DFT results

Ga2TaO3 (#1)
functional: DFT-r2SCAN
D_calc: 7.35 g cm⁻³
energy above the convex hull of competing phases: 55 meV per atom
cohesive energy of the solid: 5.74 eV atom⁻¹
DOS at the Fermi level: 0.09 per eV per atom

Sc2HfN (R-3m)
functional: DFT-r2SCAN
D_calc: 6.71 g cm⁻³
energy above the convex hull of competing phases: 111 meV per atom
cohesive energy of the solid: 5.79 eV atom⁻¹
DOS at the Fermi level: 0.82 per eV per atom

CrFe7Be15Si (#160)
functional: DFT-r2SCAN
D_calc: 4.70 g cm⁻³
energy above the convex hull of competing phases: 36 meV per atom
cohesive energy of the solid: 4.28 eV atom⁻¹
DOS at the Fermi level: 0.30 per eV per atom

Ag2ZnSnS3 (#5)
functional: r2SCAN+rVV10
D_calc: 5.69 g cm⁻³
energy above the convex hull of competing phases: 48 meV per atom
cohesive energy of the solid: 3.41 eV atom⁻¹

Mg2ZrO4 (R-3m)
functional: DFT-r2SCAN
D_calc: 4.29 g cm⁻³
energy above the convex hull of competing phases: 145 meV per atom
cohesive energy of the solid: 6.08 eV atom⁻¹

TiB2C2 (#58)
functional: DFT-r2SCAN
D_calc: 4.06 g cm⁻³
cohesive energy of the solid: 6.30 eV atom⁻¹
DOS at the Fermi level: 0.15 per eV per atom

ZnGeC (#2)
functional: DFT-r2SCAN
D_calc: 5.04 g cm⁻³
energy above the convex hull of competing phases: 55 meV per atom
cohesive energy of the solid: 4.27 eV atom⁻¹
DOS at the Fermi level: 0.11 per eV per atom

MgTaSbO6 (#65)
functional: r2SCAN+rVV10
D_calc: 6.95 g cm⁻³
energy above the convex hull of competing phases: 2 meV per atom
cohesive energy of the solid: 5.94 eV atom⁻¹

alpha-MnMoO4
functional: DFT-r2SCAN
D_calc: 4.21 g cm⁻³
energy above the convex hull of competing phases: 23 meV per atom
cohesive energy of the solid: 5.51 eV atom⁻¹
experiment: density 4.02 g/cm³ (α)

Er4Mn3Ni13B4 (#38)
functional: DFT-r2SCAN
D_calc: 9.13 g cm⁻³
energy above the convex hull of competing phases: 49 meV per atom
DOS at the Fermi level: 0.52 per eV per atom

NiSe4 (P2/m)
functional: r2SCAN+rVV10
D_calc: 5.66 g cm⁻³
energy above the convex hull of competing phases: 40 meV per atom
cohesive energy of the solid: 3.31 eV atom⁻¹
DOS at the Fermi level: 0.22 per eV per atom

Tl5Y3S12 (C2/m)
functional: DFT-r2SCAN
D_calc: 5.23 g cm⁻³
energy above the convex hull of competing phases: 65 meV per atom
cohesive energy of the solid: 3.96 eV atom⁻¹

Ti2Mo2C3 (#12)
functional: DFT-r2SCAN
D_calc: 6.78 g cm⁻³
energy above the convex hull of competing phases: 35 meV per atom
cohesive energy of the solid: 6.83 eV atom⁻¹
DOS at the Fermi level: 0.35 per eV per atom

ZnCrO3 (#2)
functional: r2SCAN+U
D_calc: 5.51 g cm⁻³
energy above the convex hull of competing phases: 81 meV per atom

YPtCrO5 (#19)
functional: r2SCAN+U
D_calc: 7.91 g cm⁻³
energy above the convex hull of competing phases: 107 meV per atom

TiGe3 (#139)
functional: DFT-r2SCAN
D_calc: 6.52 g cm⁻³
energy above the convex hull of competing phases: 368 meV per atom
cohesive energy of the solid: 4.04 eV atom⁻¹
DOS at the Fermi level: 0.59 per eV per atom

Cr9Si7 (#149)
functional: DFT-r2SCAN
D_calc: 5.53 g cm⁻³
cohesive energy of the solid: 4.15 eV atom⁻¹
DOS at the Fermi level: 0.443 per eV per atom

full-Heusler Co2MnSi
functional: DFT-r2SCAN
D_calc: 7.66 g cm⁻³
energy above the convex hull of competing phases: -122 meV per atom
cohesive energy of the solid: 4.83 eV atom⁻¹
DOS at the Fermi level: 0.28 per eV per atom

Ni7Mn23O40 (#2)
functional: r2SCAN+U
D_calc: 5.08 g cm⁻³
energy above the convex hull of competing phases: 15 meV per atom

Fe2O(SO4)2·8H2O (P-1)
functional: r2SCAN+U
D_calc: 1.94 g cm⁻³
energy above the convex hull of competing phases: 31 meV per atom
experiment: Fe2(SO4)2O(H2O)8 (hohmannite, P-1): density 2.255 g/cm³ (measured specific gravity)

HfSiF8 (P21)
functional: r2SCAN+rVV10
D_calc: 4.44 g cm⁻³
energy above the convex hull of competing phases: 29 meV per atom
cohesive energy of the solid: 5.59 eV atom⁻¹

V4Ga3Ge (#123)
functional: DFT-PBEsol
D_calc: 7.44 g cm⁻³
energy above the convex hull of competing phases: 154 meV per atom
DOS at the Fermi level: 0.87 per eV per atom

Ba2CrMn2P2O2 (#119)
functional: DFT-r2SCAN
D_calc: 5.34 g cm⁻³
energy above the convex hull of competing phases: 83 meV per atom
cohesive energy of the solid: 4.56 eV atom⁻¹
DOS at the Fermi level: 0.18 per eV per atom

Nb2VSe9 (#11)
functional: r2SCAN+rVV10
D_calc: 6.12 g cm⁻³
energy above the convex hull of competing phases: 14 meV per atom
cohesive energy of the solid: 4.31 eV atom⁻¹
DOS at the Fermi level: 0.26 per eV per atom

CuIr2O5 (#51)
functional: DFT-r2SCAN
D_calc: 10.03 g cm⁻³
energy above the convex hull of competing phases: 48 meV per atom
cohesive energy of the solid: 4.90 eV atom⁻¹
DOS at the Fermi level: 0.38 per eV per atom

V2P3 (#63)
functional: r2SCAN+rVV10
D_calc: 4.68 g cm⁻³
cohesive energy of the solid: 4.80 eV atom⁻¹
DOS at the Fermi level: 0.292 per eV per atom

TiMoPt2 (#11)
functional: DFT-r2SCAN
D_calc: 14.38 g cm⁻³
energy above the convex hull of competing phases: 34 meV per atom
cohesive energy of the solid: 6.13 eV atom⁻¹
DOS at the Fermi level: 0.45 per eV per atom

HfVFeC (P4mm)
functional: DFT-r2SCAN
D_calc: 9.45 g cm⁻³
cohesive energy of the solid: 6.29 eV atom⁻¹
DOS at the Fermi level: 0.481 per eV per atom

CoSbO2(PO4) (#13)
functional: r2SCAN+U+rVV10
D_calc: 4.83 g cm⁻³
energy above the convex hull of competing phases: 74 meV per atom

CuHfTaTe5 (P21/m)
functional: r2SCAN+rVV10
D_calc: 7.87 g cm⁻³
energy above the convex hull of competing phases: 28 meV per atom
cohesive energy of the solid: 4.51 eV atom⁻¹
DOS at the Fermi level: 0.16 per eV per atom

In2TaO5 (#15)
functional: DFT-r2SCAN
D_calc: 7.43 g cm⁻³
energy above the convex hull of competing phases: 103 meV per atom
cohesive energy of the solid: 5.63 eV atom⁻¹

RbNiO2 (#64)
functional: DFT-r2SCAN
D_calc: 4.31 g cm⁻³
energy above the convex hull of competing phases: 81 meV per atom
cohesive energy of the solid: 4.02 eV atom⁻¹